Simulation summary

With r²SCAN, we obtain for a neutral Pt-site vacancy in Pt$_{8}$Ho in I4/mmm (remark: 4f moments left out) a change of the net moment by a vacancy of 0.00 μB.
Calculations on a ScLuRb$_{2}$O$_{4}$(100) slab in Pmma with band alignment in G0W0 (on r²SCAN's bands) yield an ionisation energy by G0W0 at the most stable face of 2.61 eV and an electron affinity by G0W0 of -3.36 eV.
Calculations on ordered W$_{0.5}$Mo$_{0.5}$Te$_{2}$ in Pmma with the study of doping limits (r²SCAN+rVV10, against HSE06's band edges) yield a p-type doping limit above the valence-band top of -1.11 eV and a n-type doping limit below the conduction-band bottom of -0.66 eV.
With r²SCAN+U, we obtain for Ni$_{11}$Rb$_{4}$O$_{24}$ in P-1 a volume of 14 Å³/atom.
Calculations on Zr5BSb3 in P63/mcm with r²SCAN yield a density of 7.64 g/cm³, an energy above competing phases of -13 meV/atom, a cohesive energy of 5.59 eV/atom and a states at Fermi level of 0.31 per eV per atom.
With r²SCAN+rVV10, we obtain for Ru3In2Sb5 in I4/mmm a net moment of 0.0 μB/atom.
With r²SCAN, we obtain for ordered IrGa$_{0.5}$Al$_{0.5}$ in Fm-3m a spin polarisation of the current, negative for the minority spin of 0.00 %, a lowest plasma frequency of any direction of 4.59 eV, a highest plasma frequency of any direction of 4.59 eV, a resistivity times mean free path of 20.7 10⁻¹⁶ Ω m², a resistivity times mean free path, along the best axis of 20.7 10⁻¹⁶ Ω m² and a resistivity times mean free path, along the worst axis of 20.7 10⁻¹⁶ Ω m².
With GGA-PBEsol, we obtain for LaCsSi$_{2}$Te$_{2}$O$_{12}$ in P-3 an energy of formation of -2.1 eV/atom.